Computed values

PBE0-D3(BJ)//ωB97X-D3(BJ) run on gas-phase reaction of RuCl2(CO)2 with HCl giving the oxidative-addition product RuHCl3(CO)2 (remark: the same calculation in ωB97M-V missed its lab check on activation energies) finished: ΔH‡ (298 K, singlet path, vs. separated reactants) = 66.4 kJ mol⁻¹